Compound; Space group; System; Theory; Remark; Result
α-quartz SiO2; P3221; Sn on Si's site next to interstitial Cu, charge +1; DFT-r2SCAN; -; "q_Bader(O) for one atom 1.2 Å from the defect center -1.43 e; q_Bader(O) for one atom 1.7 Å from the defect center -1.44 e; q_Bader(Si) for one atom 2.8 Å from the defect center 3.25 e; q_Bader(O) for one atom 2.8 Å from the defect center -1.42 e; q_Bader(Si) for one atom 3.0 Å from the defect center 3.25 e; q_Bader(O) for one atom 3.1 Å from the defect center -1.41 e"
monoclinic hafnium(IV) oxide; -; Sn_Hf–V_O complex, charge 0, on the O site with 3 Hf at 2.04 to 2.14 Å, atom: O with 3 Hf at 2.14 to 2.24 Å and 1 Sn at 2.38 Å, 2.4 Å from the defect; DFT-r2SCAN; -; "QTAIM atomic charge of O in the ground state -1.34 e; defect-induced change in the Bader charge on oxygen 0.01 e"
am-Al2O3 with a surface OH concentration of 7.2 per nm²; -; "surface O atom (bonded to Al, and to Si of the adsorbate; accepting an H bond from O; 0.4 Å below the adsorbate-free surface's top heavy atom) beside reacted SiMeCl3 (split into CH3Cl2Si (on O) and Cl (with no bond to the surface)), areal coverage of 0.90 per square nanometer"; r2SCAN on r2SCAN+rVV10 geometries; "one small patch, and a learned potential made the glass; the surface is metastable, as it has a lower form; other products may be lower"; "atoms-in-molecules (AIM) charge on O in the ground state -1.61 e; final-state partial charge on O from Bader analysis, including the charge of the core hole -0.91 e"